Computed values

When MgPt₆Pd (space group No. 225) is calculated with DFT-r2SCAN, the mean atomic volume is 15 Å3/atom.